First-principles data

When CdNa2GeS4 in #121 is calculated with GGA-PBEsol, the electron effective mass is 0.25 m_e.
We ran AM05+SOC on GaCo5As in #123 and found that its density of states within about 0.2 eV of the Fermi level is 1.218 states/eV per atom, its largest spin moment on one atom is 1.615 μB and its largest orbital moment on one atom, in size is 0.068 μB.
When In4Ga8AsPSb10 in #8 is calculated with PET-OMAD-S (machine-learned potential), the elastic Debye temperature is 220.3 K.
We ran PET-MAD-S 1.6 (machine-learned potential) on Sn3HgPb2S6 in #12 and found that its lowest optical phonon at the zone centre (negative if imaginary) is 28.06 cm⁻¹.
We ran WC on ZnHgCd4Te6 in #156 (+3% uniaxial strain along [0001]) (remark: doubtful: the gap is so narrow that the bands may be crossed or inverted) and found that its theoretical band gap is 0.1 eV.
When BeCuSe2 in #122 (+1% uniaxial strain along [110], other dimensions held) is calculated with GGA-PBEsol, the theoretical band gap is 0.0 eV.
When CuAg2RuO4 in #10 is calculated with PBEsol+DMFT, the largest lasting moment of a d shell in the paramagnet is 1.596 μB and the largest instantaneous moment of a d shell is 2.006 μB.
We ran r²SCAN on TiCs3F6 in #139 and found that its reflectance at 589 nm is 4.729 %, its refractive index at 589 nm is 1.556, its extinction coefficient at 589 nm is 0.008, its refractive index at 193 nm is 1.707 and its extinction coefficient at 193 nm is 0.166.
We ran optPBE-vdW on K3AsP2 in C2/c (+0.8% uniaxial strain along [100]) and found that its volume is 33 Å³/atom.
When reidite (ZrSiO4) in I41/a (+1.5% biaxial strain in the (110) plane) is calculated with CAM-B3LYP, the theoretical band gap is 9.3 eV. Experimentally, unstrained ZrSiO4 (phase not stated) has a band gap of 6.5 eV.
When GaAlN2 in C2/m is calculated with r²SCAN, the mean distance from the Ga site to its 6 nearest neighbours is 2.086 Å.
When TiLa3O in #221 is calculated with HSE, the density of states within about 0.4 eV of the Fermi level is 0.869 states/eV per atom.
We ran EV93 on ordered Sn0.375Ge0.375Si0.25 in #160 and found that its density of states within about 0.2 eV of the Fermi level is 0.097 states/eV per atom.
We ran r2SCAN+rVV10+SOC on LuOBr in #59 (on the lattice of ScOBr) and found that its hole mass (harmonic mean over directions) is 0.747 m_e.
When LuN2 in #225 is calculated with HSE, the formation energy is 0.7 eV/atom.
We ran MACE-MPA-0 (machine-learned potential) on FePt6Ni in P4/mmm (+4.5% biaxial strain in the (001) plane, other dimensions held) and found that its energy relative to the unstrained cell is 83.01 meV/atom and its mean in-plane stress, positive in tension is 17.60 GPa.